| Crystal | Space group | System | Theory | Remark | Migration barrier for O by vacancies in all three directions [eV] |
|---|---|---|---|---|---|
| hexagonal La₂O₃ | - | ion: O, by: vacancy, directions: 3 | r2SCAN (on a learned potential's structures, which DFT didn't relax again where its forces were small, with any size correction from that potential's own relaxations) | - | 0.77 |
| Ce15Cu2O32 | I4/mmm | ion: O, by: vacancy, directions: 3 | r2SCAN+U (on a learned potential's structures, which DFT didn't relax again where its forces were small, with any size correction from that potential's own relaxations) | here with no correction for the supercell's size | 0.90 |